DFT results

ordered ZnS₀.₅Se₀.₅ [P3m1, trigonal], -0.5% (0001) biaxial strain; PBEsol on HSE06 bands + spin-orbit coupling; orientation-averaged electron mobility at room temperature: 504.5 cm²/Vs; electron mobility at room temperature averaged over directions in the strained plane: 496.5 cm²/Vs; electron mobility perpendicular to the strained plane at room temperature: 520.5 cm²/Vs; μ_p at room temperature (isotropic average): 82.00 cm²/Vs; average μ_h in the strain plane at room temperature: 108.8 cm²/Vs; μ_h,⊥ (⊥ to strained plane, T = 300 K): 28.48 cm²/Vs
zinc-blende AlSb, -1.5% uniaxial deformation along [110]; PBEsol on HSE06 bands + spin-orbit coupling; orientation-averaged electron mobility at room temperature: 385.4 cm²/Vs; μ_e along the stress axis at room temperature: 312.0 cm²/Vs; average electron mobility perpendicular to the stress at room temperature: 422.1 cm²/Vs; μ_p at room temperature (isotropic average): 861.9 cm²/Vs; 300 K mobility of holes in the loading direction: 1566 cm²/Vs; average μ_h normal to the stress axis at room temperature: 509.9 cm²/Vs [experiment: unstrained AlSb (cubic, F-43m): electron mobility = 200 cm²/(V s) (300 K), hole mobility = 400 cm²/(V s)]
B1 BaSe, -2% (001) biaxial strain; PBEsol on HSE06 bands + spin-orbit coupling; orientation-averaged electron mobility at room temperature: 45.80 cm²/Vs; electron mobility at room temperature averaged over directions in the strained plane: 46.35 cm²/Vs; electron mobility perpendicular to the strained plane at room temperature: 44.68 cm²/Vs
B4 OZn; PBEsol on HSE06 bands + spin-orbit coupling; orientation-averaged electron mobility at room temperature: 300.9 cm²/Vs; electron mobility (⊥ c, 300 K): 324.2 cm²/Vs; electron mobility μ_e in the c direction at room temperature: 254.5 cm²/Vs; μ_e along the stress axis at room temperature: 254.5 cm²/Vs; average electron mobility perpendicular to the stress at room temperature: 324.2 cm²/Vs [experiment: electron mobility = 200 cm²/(V s) (zincite, lattice mobility), electron mobility = 150 cm²/(V s) (wurtzite, single crystal, in the basal plane, 300 K, Hall mobility), electron mobility = 170 cm²/(V s) (wurtzite, single crystal, along c, 300 K, Hall mobility)]
w-AlN, +1% (101̄0) biaxial strain; PBEsol on HSE06 bands + spin-orbit coupling; orientation-averaged electron mobility at room temperature: 882.9 cm²/Vs; electron mobility at room temperature averaged over directions in the strained plane: 834.5 cm²/Vs; electron mobility perpendicular to the strained plane at room temperature: 979.8 cm²/Vs; μ_p at room temperature (isotropic average): 62.20 cm²/Vs; average μ_h in the strain plane at room temperature: 82.28 cm²/Vs; μ_h,⊥ (⊥ to strained plane, T = 300 K): 22.05 cm²/Vs [experiment: unstrained AlN (P63mc): electron mobility = 426 cm²/(V s), hole mobility = 14 cm²/(V s) (298 K)]
cubic SZn, -2% (001) biaxial strain; PBEsol on HSE06 bands + spin-orbit coupling; orientation-averaged electron mobility at room temperature: 473.7 cm²/Vs; electron mobility at room temperature averaged over directions in the strained plane: 471.0 cm²/Vs; electron mobility perpendicular to the strained plane at room temperature: 479.1 cm²/Vs; μ_p at room temperature (isotropic average): 66.59 cm²/Vs; average μ_h in the strain plane at room temperature: 68.29 cm²/Vs; μ_h,⊥ (⊥ to strained plane, T = 300 K): 63.17 cm²/Vs [experiment: unstrained SZn (zincblende, F-43m): electron mobility = 0.014 m²/(V s), or 140 cm²/(V s) (293 K); unstrained SZn (β, zincblende, F-43m): hole mobility = 10 cm²/(V s)]
GaSb-I, +0.75% uniaxial deformation along [111]; PBEsol on HSE06 bands + spin-orbit coupling; orientation-averaged electron mobility at room temperature: 35300 cm²/Vs; μ_e along the stress axis at room temperature: 34800 cm²/Vs; average electron mobility perpendicular to the stress at room temperature: 35550 cm²/Vs; μ_p at room temperature (isotropic average): 1401 cm²/Vs; 300 K mobility of holes in the loading direction: 614.8 cm²/Vs; average μ_h normal to the stress axis at room temperature: 1794 cm²/Vs [experiment: unstrained GaSb (F-43m): electron mobility = 0.5 m²/(V s) (300 K, pure); unstrained GaSb (ZnS type, F-43m): hole mobility = 1400 cm²/(V s)]
B1 MgO, under +2.25% shear between [001] and [110]; PBEsol on HSE06 bands + spin-orbit coupling; orientation-averaged electron mobility at room temperature: 291.6 cm²/Vs [experiment: unstrained MgO (Fm-3m): electron mobility = 10 cm²/(V s)]
rhombohedral Al₄C₃ [R3̄m, rhombohedral], +2.4% uniaxial deformation along [0001]; PBEsol on HSE06 bands + spin-orbit coupling; orientation-averaged electron mobility at room temperature: 322.2 cm²/Vs; μ_e along the stress axis at room temperature: 252.2 cm²/Vs; average electron mobility perpendicular to the stress at room temperature: 357.2 cm²/Vs; μ_p at room temperature (isotropic average): 24.37 cm²/Vs; 300 K mobility of holes in the loading direction: 10.08 cm²/Vs; average μ_h normal to the stress axis at room temperature: 31.52 cm²/Vs
ordered In₀.₅Ga₀.₅N [R3m, rhombohedral], +1.5% uniaxial deformation along [0001]; PBEsol on HSE06 bands + spin-orbit coupling; orientation-averaged electron mobility at room temperature: 2812 cm²/Vs; μ_e along the stress axis at room temperature: 3082 cm²/Vs; average electron mobility perpendicular to the stress at room temperature: 2677 cm²/Vs; μ_p at room temperature (isotropic average): 82.83 cm²/Vs; 300 K mobility of holes in the loading direction: 32.34 cm²/Vs; average μ_h normal to the stress axis at room temperature: 108.1 cm²/Vs
ordered Sc₀.₅In₀.₅N [P4̄m2, tetragonal], -0.5% (001) biaxial strain; PBEsol on HSE06 bands + spin-orbit coupling; orientation-averaged electron mobility at room temperature: 580.4 cm²/Vs; electron mobility at room temperature averaged over directions in the strained plane: 626.2 cm²/Vs; electron mobility perpendicular to the strained plane at room temperature: 488.7 cm²/Vs; μ_p at room temperature (isotropic average): 43.18 cm²/Vs; average μ_h in the strain plane at room temperature: 39.21 cm²/Vs; μ_h,⊥ (⊥ to strained plane, T = 300 K): 51.12 cm²/Vs
2H-SnS2 [P-3m1], -0.5% biaxial strain in the (0001) plane; PBEsol on HSE06 bands + spin-orbit coupling; orientation-averaged electron mobility at room temperature: 70.14 cm²/Vs; electron mobility at room temperature averaged over directions in the strained plane: 75.83 cm²/Vs; electron mobility perpendicular to the strained plane at room temperature: 58.77 cm²/Vs; μ_p at room temperature (isotropic average): 14.42 cm²/Vs; average μ_h in the strain plane at room temperature: 5.826 cm²/Vs; μ_h,⊥ (⊥ to strained plane, T = 300 K): 31.60 cm²/Vs [experiment: SnS2 (P-3m1): electron mobility = 46 cm²/(V s) (single crystal, 298 K, n-type, vapor transport, annealed 500 C in <1 atm sulfur)]
ordered Mg₀.₇₅Zn₀.₂₅O [I4/mmm, tetragonal]; PBEsol on HSE06 bands + spin-orbit coupling; orientation-averaged electron mobility at room temperature: 248.4 cm²/Vs; electron mobility (⊥ c, 300 K): 255.9 cm²/Vs; electron mobility μ_e in the c direction at room temperature: 233.5 cm²/Vs; electron mobility at room temperature averaged over directions in the strained plane: 255.9 cm²/Vs; electron mobility perpendicular to the strained plane at room temperature: 233.5 cm²/Vs
zinc-blende GaP [F4̄3m, cubic]; PBEsol on HSE06 bands + spin-orbit coupling; orientation-averaged electron mobility at room temperature: 279.2 cm²/Vs; electron mobility at room temperature averaged over directions in the strained plane: 279.2 cm²/Vs; electron mobility perpendicular to the strained plane at room temperature: 279.2 cm²/Vs; μ_p at room temperature (isotropic average): 240.2 cm²/Vs; average μ_h in the strain plane at room temperature: 240.2 cm²/Vs; μ_h,⊥ (⊥ to strained plane, T = 300 K): 240.2 cm²/Vs [experiment: electron mobility = 200 cm²/(V s) (zincblende, 300 K), hole mobility = 150 cm²/(V s) (298 K)]
gallium aluminum nitride (Ga₂AlN₃) [P3m1, trigonal]; PBEsol on HSE06 bands + spin-orbit coupling; orientation-averaged electron mobility at room temperature: 1313 cm²/Vs; electron mobility (⊥ c, 300 K): 1311 cm²/Vs; electron mobility μ_e in the c direction at room temperature: 1318 cm²/Vs; μ_p at room temperature (isotropic average): 59.56 cm²/Vs; hole mobility perpendicular to the c axis at room temperature: 81.75 cm²/Vs; hole mobility parallel to c at room temperature: 15.17 cm²/Vs
ordered Mg₀.₅Zn₀.₅Se [R3̄m, rhombohedral], -2.4% uniaxial deformation along [0001]; PBEsol on HSE06 bands + spin-orbit coupling; orientation-averaged electron mobility at room temperature: 173.5 cm²/Vs; μ_e along the stress axis at room temperature: 169.4 cm²/Vs; average electron mobility perpendicular to the stress at room temperature: 175.5 cm²/Vs; μ_p at room temperature (isotropic average): 16.69 cm²/Vs; 300 K mobility of holes in the loading direction: 34.13 cm²/Vs; average μ_h normal to the stress axis at room temperature: 7.965 cm²/Vs